MnFeCo2 [P4/mmm] by r²SCAN → density ρ 8.28 g cm⁻³, decomposition energy ΔE_d (compound minus competing phases) 15 meV/atom, cohesive energy per atom 4.53 eV/atom, density of states at the Fermi energy 0.31 per eV per atom